First-principles data

Within B3LYP-D4/C-PCM, the second transition state in the aqueous cleavage of the Si-C bond of Si(OH)$_{3}$-CH$_{3}$ (a low-k organosilicate cluster model) by HF (4 further explicit waters, etchant at 1 mol/L, associative path; at this point: Si-C breaks and 4 H transfers) is found to have a length of the Si–C bond to the leaving group of 2.073 Å and an unsigned wavenumber of the imaginary mode of 1287 cm⁻¹. gas-phase ligand exchange between Si(CH$_{3}$)$_{2}$(OCH$_{3}$)$_{2}$ and Al(CH$_{3}$)$_{3}$ to form Si(CH$_{3}$)$_{3}$(OCH$_{3}$) and Al(CH$_{3}$O)(CH$_{3}$)$_{2}$ was studied in ωB97X-D3(BJ), where its Si–C internuclear separation for the new bond in the first-listed product equals 1.86 Å, its Mayer bond order of the first product's new silicon–carbon bond equals 1.15, its Hirshfeld charge of Si in the first product equals 0.43 e, its newly formed Al–O bond distance in product 2 equals 1.70 Å, its Mayer bond order (MBO) of the newly formed Al–O bond in the second product equals 1.14 and its q$_{Hirshfeld}$(Al) in product 2 equals 0.62 e. Within ωB97X-D3(BJ), the reaction of Si(CH$_{3}$)$_{4}$ with N$_{2}$H$_{4}$ to form Si(CH$_{3}$)$_{3}$(NHNH$_{2}$) and CH$_{4}$ in the gas phase is found to have a R_Si–C (reacting bond in reactant 1) of 1.88 Å, a Mayer bond order of the first reactant's reacting silicon–carbon bond of 1.12, a Hirshfeld atomic charge on silicon in reactant 1 of 0.39 e, a length of the hydrogen–nitrogen bond that reacts in the second reactant of 1.02 Å and a Mayer bond order of the reacting H-N bond in the second reactant of 0.99. the intermediate in the aqueous oxidation of the Si-C bond of Si(OH)2F-CH3 (a cluster model of a low-k organosilicate) by H2O2 (3 further explicit waters, etchant at 1 mol/L, multistep oxidation; at this point: adduct) was studied in B3LYP-D4/C-PCM, where its length of the Si–C bond to the leaving group equals 1.870 Å. Within ωB97X-D3(BJ), the transition state for the gas-phase ligand-exchange reaction AlH$_{2}$(CH$_{3}$) + SiH$_{4}$ → AlH$_{3}$ + SiH$_{3}$CH$_{3}$ (along the singlet reaction coordinate) is found to have a r_Si–C (forming bond) of 2.25 Å and a MBO(Si···C) for the bond being formed of 0.54. Within ωB97X-D3(BJ), the transition state of the gas-phase reaction Hf(CH3)2Cp2 + Si(OH)3(Si(OH)3) → Hf(Si(OH)3)(CH3)Cp2 + Si(OH)3(CH3) (singlet path, step 2 of 2; second reactant: a molecular model of an oxygen vacancy, which is an Si-Si bond; surface modeled: silica) (remark: another of the model's groups binds in the highest saddle, which may lie too low) is found to have a r(Si–C) for the bond made in the reaction of 1.88 Å and a Mayer bond order of the Si–C bond formed in the reaction of 1.13.